First-principles data

We ran PBEsol ΔSCF on r2SCAN+rVV10 geometries on a surface Mo atom (bonded to H, 2 O and 10 Mo; 1.1 Å below the adsorbate-free surface's top heavy atom) beside reacted SiH3(NiPr2) (split into C6H16NSi (on O) and H (on Mo)) on Mo(110) with half a monolayer of O adsorbed at three-fold hollows in a (2×1) pattern (at a coverage of 0.89/nm²) (remark: its lab check passed, but had no case like this; other products may be lower) and found that its Mo 3d5/2 BE (vs. E_F, one-point calibration to experiment) is 228.13 eV and its Mo 3d5/2 CLS relative to the substrate component is 0.24 eV.